Calculated properties

Sn2TiO4 (space group P42/mbc), Te substituting for Sn, 1 in 8 by HSE06 hybrid DFT -> a 8.695 angstrom, cell length c 5.860 angstrom, ⟨d_NN⟩ (dopant site, 3-fold coordination) 2.254 angstrom, volumetric strain based on volume per atom 2.663 %
Cu2CdIn2Se5 (space group Cm) by HSE12 -> theoretical bandgap 0.91 eV